Computed values

With DFT (r2SCAN), we obtain for the (10-10) surface of Zr3RhPd2Al3 (P-62m) (12.4 Å film) a work function φ of 3.7 eV. With EV93, we obtain for a 2D sheet of Zr2VSe6 a work function φ of 5.2 eV. Calculations on Ir4Al(110) surface (I4/m) (8.5 Å thick) with DFT (LDA) yield a work function φ of 5.5 eV. Calculations on VNi2Ga(110) surface (P4/mmm) (7.4 Å thick) with vdW-DF-cx yield a work function φ of 4.7 eV. With HSE12s, we obtain for TiNi4(110) surface (I4/m) (4.0 Å thick) a work function φ of 4.4 eV. Calculations on a (110) film of V2MoPd (about 11 Å thick, with Zn for the outermost Pd) with hybrid DFT (HSE06) yield a work function φ of 4.7 eV. Calculations on Sc4ZrAg(110) surface (P4/mmm) (9.0 Å thick) with HSEsol yield a work function φ of 3.0 eV. With r2SCAN+D3(BJ), we obtain for LaPtInGa2(100) surface (P4/nmm) (4.4 Å thick) a work function φ of 3.8 eV.